Simulation summary

Q: What does hybrid DFT (HSE06) give for Y2SiMoO8 [I-4]?
A: The cell volume per atom is 11.5 A^3/atom.

Q: What does TASK give for HfSn2S5Se [Cm, No. 8] (remark: doubtful)?
A: The direction-averaged hole mass mh (harmonic mean) is 0.478 m_e.

Task: estimate the DFT (PBEsol) result for BaSiCl6 [Fm-3m, No. 225].
Answer: CBM effective mass 0.56 m_e

Q: What does DFT (LDA) give for corundum-type V2O3 (-1% biaxial strain in the (11-20) plane)?
A: The net magnetization is 0.44 Bohr magnetons per atom.

Task: estimate the hybrid DFT (HSE06) result for KLa2MnO5 [Immm, No. 71] (spins up-up-down) (remark: doubtful: the run may have ended in a false, metastable or unconverged electronic or spin state).
Answer: calculated bandgap energy 0.00 eV

Task: estimate the DFT (r2SCAN) result for Zn3Ge [P6_3/mmc, No. 194].
Answer: cell volume per atom 16.0 A^3/atom

Q: What does DFT (LDA) give for UPt [Cmcm, No. 63] (+2.4% biaxial strain in the (001) plane) (remark: doubtful: a label or description may not fit the structure that was computed)?
A: The net magnetization is 0.25 Bohr magnetons per atom.
When unstrained UPt (CrB type, Cmcm) is measured, the saturation moment per atom is 0.1 μB (approximate, magnetization).

Task: estimate the MACE-MPA-0 (machine-learned potential) result for Mg3Zn3Se2Te4 [P3m1, No. 156].
Answer: modulus of rigidity (Hill average) 17.28 GPa, Young's modulus (Voigt–Reuss–Hill average) 45.75 GPa, single-crystal elastic constant C11 69.61 GPa, single-crystal elastic constant C12 34.76 GPa, single-crystal elastic constant C13 27.19 GPa and single-crystal elastic constant C33 72.89 GPa

Q: What does optB86b-vdW give for Fe4Ga3Ge [P4/mmm, No. 123] (remark: doubtful: it includes the strain energy of another functional's geometry)?
A: The formation energy is -0.10 eV atom⁻¹.

Q: What does DFT (PBEsol) give for InYO2 [Cccm, No. 66]?
A: The mean density of states in a window of roughly ±0.2 eV centred on EF is 0.160 states/eV per atom.

Q: What does DFT (PBEsol) give for InB3P3As [Cm, No. 8] (-0.5% biaxial strain in the (001) plane)?
A: The calculated bandgap energy is 0.00 eV.

Task: estimate the DFT (r2SCAN) result for BaCo2F6 [P-31m, No. 162].
Answer: net magnetization 0.67 Bohr magnetons per atom